Calculated properties

At the r2SCAN on HSE06 geometries level, a defect pair of a hafnium substitutional on aluminum and an yttrium substitutional on aluminum in aluminum nitride (AlN) (charge -1, spin 1, about Cs symmetry, nucleus: Al with 4 N at 1.86 to 1.93 Å, 3.05 Å from the atom with the most spin) shows a quadrupole coupling eQVzz/h of ²⁷Al of -3.04 MHz and a net spin on the atom (in its Voronoi cell) of 0.014 electrons.
At the PBEsol on HSE06 geometries level, a defect pair of a zinc substitutional on aluminum and a zinc substitutional on aluminum in α-Al2O3 in R-3c, rhombohedral (charge -1, spin 1/2, about C1 symmetry, nucleus: Al with 6 O at 1.86 to 1.97 Å, 1.86 Å from the atom with the most spin) (remark: HSE06, which gave the structure, may spread the hole too far) shows a quadrupole coupling eQVzz/h of ²⁷Al of -1.26 MHz and a net spin on the atom (in its Voronoi cell) of -0.001 electrons.